Calculated properties

PBEsol ΔSCF on r2SCAN+rVV10 geometries predicts that a Si atom (in C6H16NSi; bonded to N and 2 C, and to O of the surface) of the adsorbed product of the step O-H* + SiMe3(NEt2) → O-SiMe2(NEt2)* + CH4 on hydroxylated α-cristobalite SiO2(101) (single silanols, 4.9 OH/nm²) (coverage 0.61 per nm²) (remark: its lab check passed, but had no case like this; the product may have lower forms) has an E_B(Si 2p3/2) (adsorbate-free surface E_vac = 0, calibrated to one experimental line) of 106.84 eV and a Si 2p3/2 binding energy shift relative to the substrate peak of -1.56 eV.
PBEsol ΔSCF on r2SCAN+rVV10 geometries predicts that a surface Si atom (bonded to 3 Si, and to Si of the adsorbate; 0.3 Å below the adsorbate-free surface's top heavy atom; one of 2 alike) beside reacted Si2H6 (split into 2 × SiH3 (on Si)) on bare Si(100), with buckled dimers (p(2×2)) (coverage 0.85 per nm²) (remark: its lab check passed, but had no case like this; other products may be lower) has an E_B(Si 2p3/2) (adsorbate-free surface E_vac = 0, calibrated to one experimental line) of 104.29 eV and a Si 2p3/2 binding energy shift relative to the substrate peak of -0.05 eV.